Computed values

wurtzite gallium mononitride (space group P6_3mc, No. 186), Ga vacancy, charge 0, spin 3/2, about C3v symmetry, nucleus: N with 4 Ga at 1.94 to 1.96 Å, 3.03 Å from the atom with the most spin, mean of 9 alike by HSE06 hybrid DFT -> isotropic hyperfine parameter A_iso of ¹⁴N 0.84 MHz, ¹⁴N anisotropic hyperfine constant b (A∥ = a + 2b) 0.61 MHz, e²Qq/h (¹⁴N) 0.07 MHz, net spin within the atom's Voronoi cell 0.031 electrons, net s-electron spin within the atom's projector augmented-wave sphere 0.001 electrons, p-orbital spin population in the atom's PAW sphere 0.023 electrons
β-Si3N4 (space group P63/m), interstitial Pt, charge -1, spin 1/2, about C3h symmetry, nucleus: N with 3 Si at 1.72 to 1.76 Å, 2.93 Å from the atom with the most spin, mean of 6 alike by PBEsol on HSE06 geometries (remark: this charge is never the stable one) -> isotropic hyperfine parameter A_iso of ¹⁴N 4.95 MHz, ¹⁴N anisotropic hyperfine constant b (A∥ = a + 2b) 1.50 MHz, e²Qq/h (¹⁴N) -2.10 MHz, net spin within the atom's Voronoi cell 0.033 electrons
wurtzite aluminium nitride, Al vacancy, charge -2, spin 1/2, about Cs symmetry, nucleus: N with 4 Al at 1.89 to 1.90 Å, 2.89 Å from the atom with the most spin, mean of 2 alike by r2SCAN on HSE06 geometries (remark: in a test radical the isotropic part was over 25% off the all-electron value) -> isotropic hyperfine parameter A_iso of ¹⁴N 4.39 MHz, ¹⁴N anisotropic hyperfine constant b (A∥ = a + 2b) 2.19 MHz